First-principles data

[PBE+D3] CsK3Cl4 in Pm-3m, neutral Cl vacancy (next to 6 K), 32-atom cell: M_tot per cell = 0.998 μB, largest atomic spin magnetic moment = 0.008 μB